Crystal	Space group	Case	Method	Result
CaN2Zn2	P-3m1	temperature: 300, mass of: Ca, mass: 173.0	Boltzmann equation in PET-MAD, on a structure that the potential relaxed and DFT didn't, with Ca's mass set to 173	proportion of lattice thermal conductivity due to intermode tunnelling at room temperature (Boltzmann transport, ML interatomic potential, modified mass for one element) 2 %; proportion of heat-carrying phonon scattering due to 4-phonon interactions at room temperature (Peierls-Boltzmann equation, machine-learning force field, one element assigned a different mass) 7 %; phonon MFP at 50% κL accumulation at room temperature from the MLIP-based BTE with the atomic mass of one element modified 53.6 nm
K2O6SbTa	Fm-3m	temperature: 300, grain: 20, mass of: Sb, mass: 27.0	Boltzmann equation in PET-MAD, on a structure that the potential relaxed and DFT didn't, with Sb's mass set to 27	proportion of lattice thermal conductivity due to intermode tunnelling at room temperature (Boltzmann transport, ML interatomic potential, modified mass for one element) 4 %; proportion of heat-carrying phonon scattering due to 4-phonon interactions at room temperature (Peierls-Boltzmann equation, machine-learning force field, one element assigned a different mass) 8 %; phonon MFP at 50% κL accumulation at room temperature from the MLIP-based BTE with the atomic mass of one element modified 45.0 nm; direction-averaged κL (20 nm grains, 300 K, MLIP phonon BTE, one element's mass altered) 8.06 W m⁻¹ K⁻¹
DyO2SeY	P-3m1	temperature: 300, mass of: Y, mass: 45.0	Boltzmann equation in PET-OMat, on a structure that the potential relaxed and DFT didn't, with Y's mass set to 45	proportion of lattice thermal conductivity due to intermode tunnelling at room temperature (Boltzmann transport, ML interatomic potential, modified mass for one element) 2 %; proportion of heat-carrying phonon scattering due to 4-phonon interactions at room temperature (Peierls-Boltzmann equation, machine-learning force field, one element assigned a different mass) 6 %; phonon MFP at 50% κL accumulation at room temperature from the MLIP-based BTE with the atomic mass of one element modified 29.1 nm
AlBO3 (aluminum orthoborate)	R-3c	temperature: 300, grain: 20, mass of: Al, mass: 103.0	Boltzmann equation in PET-MAD, on a structure that the potential relaxed and DFT didn't, with Al's mass set to 103	proportion of lattice thermal conductivity due to intermode tunnelling at room temperature (Boltzmann transport, ML interatomic potential, modified mass for one element) 2 %; proportion of heat-carrying phonon scattering due to 4-phonon interactions at room temperature (Peierls-Boltzmann equation, machine-learning force field, one element assigned a different mass) 3 %; phonon MFP at 50% κL accumulation at room temperature from the MLIP-based BTE with the atomic mass of one element modified 56.1 nm; direction-averaged κL (20 nm grains, 300 K, MLIP phonon BTE, one element's mass altered) 7.33 W m⁻¹ K⁻¹